DFT results

crystal & space group & system & method & electron affinity [eV] \\
\hline
(11$\bar{2}$0)-oriented BiCuSr surface & R3m & 9.1 Å slab & HSE & 3.11 \\
LiAg3Cl4 & I-42m & (100) surface, 14.5 Å film & HSE & 4.83 \\
(010)-oriented MoYN$_{3}$ surface & P2$_{1}$/m & 7.3 Å slab & r²SCAN & 2.86 \\
Pt$_{4}$HfS$_{4}$Se$_{6}$ & C2/m & 2D slab, 2 ML & rVV10 & 5.02 \\
LaO2 & C2/m & (010) surface, 6.1 Å film & MVS & 0.62 \\
antifluorite Mg2Ge & Fm-3m & (111) surface, 14.7 Å film & GGA-PBEsol & 2.93 \\
(001)-oriented KRbS surface & Pnma & 9.4 Å slab & r²SCAN & 0.79 \\
(001)-oriented SnSrF$_{6}$ surface & Fm$\bar{3}$m & 17.5 Å slab & GGA-PBEsol & 4.03 \\